First-principles data

ordered Mg2Ta0.5Nb0.5N3 (No. 8), at 5 GPa
functional: r2SCAN
frequency of the lowest Γ-point optical mode (negative values denote imaginary frequencies): 126.1 1/cm
average electronic part of the relative permittivity: 5.864
n_∞ (orientational average): 2.421